Calculated properties

compound  system  method  remark  ε∞,⊥  ε∞,∥
wz-Zn₀.₆₇Mg₀.₃₃O with a cation-site Be concentration of 4.17%  zero stress, one Zn₃₀Mg₁₆Be₂O₄₈ special quasirandom structure (SQS)  DFT-PBEsol  the same calculation in r2SCAN+rVV10 missed its lab check  4.02  4.10
Ca and Nb co-doped wurtzite GaN (8.33% and 4.17% of cation sites, respectively)  zero stress, one Ga₄₂Ca₄Nb₂N₄₈ special quasirandom structure (SQS)  DFT-PBEsol  the same calculation in r2SCAN+rVV10 missed its lab check  6.17  6.37
w-GaN with 2.08% P on the anion sublattice  σ = 0, Ga₄₈PN₄₇ supercell  r2SCAN+rVV10  this method missed its lab check  5.50  5.68